NiAuPd3Ga [P-6m2, hexagonal] was studied in LAK (remark: doubtful: it includes the strain energy of another functional's geometry), where its formation energy per atom equals -0.10 eV atom⁻¹.
Within GGA-PBEsol, TaTi3P2 [I4mm, tetragonal] (remark: without LO-TO splitting) is found to have a top zone-centre optical mode of 413 1/cm.
Hg4MnSe4Te [I-4, tetragonal] was studied in LDA, where its cell volume per atom equals 27.6 Å^3/atom.
Within GGA-PBEsol, Ca3InNSb2 [Immm, orthorhombic] is found to have a density of states N(E) averaged over approximately E_F ± 0.2 eV of 0.119 states/eV per atom.
MnPt7 [I4/mmm, tetragonal] (+2.25% [001] uniaxial strain, lateral dimensions fixed) was studied in SOGGA11, where its magnetic moment per atom equals 0.00 Bohr magnetons per atom.
Within MACE-MPA-0 (machine-learned potential), Mn2Pt5Co [P3m1, trigonal] (+3% biaxial (0001) strain at constant perpendicular cell length) is found to have a total energy per atom referenced to zero strain of 32.05 meV per atom and an average of the two in-plane principal stresses (tension taken as positive) of 10.84 GPa.
Within LAK, BaCaPBr [R-3m, rhombohedral] is found to have a cell volume per atom of 34.6 Å^3/atom.
Hf6PtAl2 [P-62m] (-0.8% uniaxial strain along [1-100]) was studied in r²SCAN, where its density of states N(E) averaged over approximately E_F ± 0.2 eV equals 0.738 states/eV per atom, its total energy per atom referenced to zero strain equals 0.692 meV per atom and its uniaxial tensile stress (negative in compression) equals -1.375 GPa.
MnFe2PdNi2 [Pmmm] was studied in PBEsol+DMFT (remark: not the ground state), where its largest paramagnetic-state d-shell local moment at long times equals 3.113 Bohr magnetons and its largest unscreened (instantaneous) d-shell local moment equals 3.386 Bohr magnetons.
InGa2TiP4 [P-42m, tetragonal] was studied in PBEsol+DMFT, where its largest paramagnetic-state d-shell local moment at long times equals 0.774 Bohr magnetons, its largest unscreened (instantaneous) d-shell local moment equals 1.636 Bohr magnetons and its ratio of the quasiparticle effective mass to the band mass equals 1.915.
FeZrF6 [P4/mmm, tetragonal] (P4/mmm chemical order, 33% hetero-pairs) was studied in PBEsol+DMFT, where its largest paramagnetic-state d-shell local moment at long times equals 3.902 Bohr magnetons and its largest unscreened (instantaneous) d-shell local moment equals 3.915 Bohr magnetons.
SiC2N4 [Pn-3m, cubic] (under biaxial strain of +2% in the (001) plane) was studied in PBEsol+D3(BJ), where its cell volume per atom equals 21.0 Å^3/atom.
Within GGA-PBEsol, Yb4Bi2O [I4/mmm, tetragonal] is found to have a cell volume per atom of 24.2 Å^3/atom.
Within GGA-PBEsol, MgSc2Se2Te2 [C2, monoclinic] (constrained to the MgAl2Se2Te2 lattice) is found to have a hole effective mass m_h* harmonically averaged over directions of 1.563 m₀.
HfTiTl4Al6 [Fmm2] was studied in HSE, where its density of states N(E) averaged over approximately E_F ± 0.4 eV equals 0.358 states/eV per atom.
Within r²SCAN, NbAl4 [I4/m] is found to have a theoretical band gap of 0.00 eV.
Cd4S3Se [Pmn21] was studied in GGA-PBEsol, where its cell volume per atom equals 25.6 Å^3/atom.
ordered Sn2Te2.5S0.5 [C2/m, monoclinic] was studied in BEEF-vdW (remark: doubtful: it includes the strain energy of another functional's geometry), where its formation energy per atom equals -0.17 eV atom⁻¹.
CdOsBr6 [R-3, rhombohedral] was studied in r²SCAN, where its ρ equals 6.000 g/cc, its mean nearest-neighbour distance equals 2.524 Å, its unit cell dimension a equals 6.523 Å, its cell length c equals 17.62 Å and its average first-shell bond length around the Br site equals 2.484 Å.
Au2GaSn2 [Cmc2_1, orthorhombic] was studied in r²SCAN, where its cell volume per atom equals 24.1 Å^3/atom.
Within r²SCAN, Ir2GaB2 [I4/mmm, tetragonal] is found to have a unit cell dimension a of 3.095 Å, a cell length c of 12.00 Å, a ρ of 13.75 g/cc and a mean nearest-neighbour distance of 2.261 Å.
Ca2ZnNSb [P2_1/m, monoclinic] was studied in HSE, where its theoretical min. direct gap equals 1.446 eV.
PuNTe [P4/nmm, tetragonal] (+3% biaxial (001) strain at constant perpendicular cell length) was studied in PBEsol+SOC, where its density of states N(E) averaged over approximately E_F ± 0.2 eV equals 1.818 states/eV per atom, its max. atomic spin moment m_s equals 3.549 Bohr magnetons and its highest atom-resolved orbital moment m_L in absolute value equals 1.493 Bohr magnetons.
Within LAK, ordered Sn0.5Si0.125Ge0.375 [R3m, rhombohedral] (+1.5% axial strain in the [0001] direction) is found to have a cell volume per atom of 30.5 Å^3/atom.
LiAgB2S4 [I-4] (+1.12% shear strain between [110] and [001]) was studied in HSE, where its mean nearest-neighbour distance equals 2.072 Å, its shortest bond length from Li to its first coordination sphere equals 2.448 Å and its first-shell Li bond distance (max.) equals 2.456 Å.
Pd2Si [P-62m, hexagonal] (under biaxial strain of +1% in the (10-10) plane) was studied in HSE, where its density of states N(E) averaged over approximately E_F ± 0.2 eV equals 0.166 states/eV per atom, its total energy per atom referenced to zero strain equals 1.434 meV per atom and its average of the two in-plane principal stresses (tension taken as positive) equals 1.555 GPa.
Within HSE, ZnGa2SnO6 [R3, rhombohedral] (+1% axial strain in the [11-20] direction) is found to have an avg. transverse strain ε_T of -0.318 %.
Within CHGNet 0.3.0 (machine-learned potential), Mn2Ge [P6_3/mmc, hexagonal] (under biaxial strain of +1.5% in the (0001) plane) is found to have a cell volume per atom of 13.2 Å^3/atom.
Within GGA-PBEsol, B4NP2As [P3m1] is found to have a theoretical band gap of 0.00 eV.
MgCdZn2S4 [I-42m, tetragonal] (under biaxial strain of +0.75% in the (001) plane) was studied in r²SCAN, where its theoretical min. direct gap equals 2.603 eV.
SnGe2SeTe2 [Cm, monoclinic] (+0.75% axial strain in the [010] direction) was studied in r²SCAN, where its theoretical min. direct gap equals 0.585 eV.
Ti6TaAl5 [Cmmm, orthorhombic] was studied in GGA-PBEsol, where its formation energy per atom equals -0.32 eV atom⁻¹.